Simulation summary

| formula | space group | method | remark | result |
|---|---|---|---|---|
| Cr2Si | P-3m1 | DFT-r2SCAN | the magnetic order is undecided | largest atomic magnetic moment 1.83 Bohr magnetons; spontaneous magnetization 0.65 T; absolute value of the spin polarization at EF 100 % |
| Nb3TiTe6 | P6322 | r2SCAN+rVV10 | the magnetic order is undecided | largest atomic magnetic moment 0.96 Bohr magnetons; spontaneous magnetization 0.05 T; absolute value of the spin polarization at EF 77 %; FM stabilisation energy against the most favourable competing order 4 meV per magnetic atom |
| Zn2MnTi3N | Fd-3m | DFT-PBEsol | - | largest atomic magnetic moment 2.62 Bohr magnetons; spontaneous magnetization 0.24 T; absolute value of the spin polarization at EF 1 %; FM stabilisation energy against the most favourable competing order 51 meV per magnetic atom |
| Au2VSb | Pmma | r2SCAN+rVV10 | the magnetic order is undecided | largest atomic magnetic moment 2.45 Bohr magnetons; spontaneous magnetization 0.05 T; absolute value of the spin polarization at EF 14 %; FM stabilisation energy against the most favourable competing order -159 meV per magnetic atom |
| BeMn6Ti2Hf2Si | P-3m1 | DFT-r2SCAN | - | largest atomic magnetic moment 2.97 Bohr magnetons; spontaneous magnetization 0.00 T; absolute value of the spin polarization at EF 0.00 % |
| AgCu3PO2 | P1 | r2SCAN+rVV10 | - | largest atomic magnetic moment 0.72 Bohr magnetons; spontaneous magnetization 0.00 T; absolute value of the spin polarization at EF 0.00 %; FM stabilisation energy against the most favourable competing order -6 meV per magnetic atom |
| GaMn2Zr3N | Fd-3m | DFT-r2SCAN | - | largest atomic magnetic moment 3.55 Bohr magnetons; spontaneous magnetization 0.00 T; absolute value of the spin polarization at EF 0.00 %; FM stabilisation energy against the most favourable competing order -92 meV per magnetic atom |
| Pt2MnAsF3 | Imma | r2SCAN+rVV10 | the magnetic order is undecided | largest atomic magnetic moment 3.74 Bohr magnetons; spontaneous magnetization 0.43 T; absolute value of the spin polarization at EF 27 %; FM stabilisation energy against the most favourable competing order 0.0 meV per magnetic atom |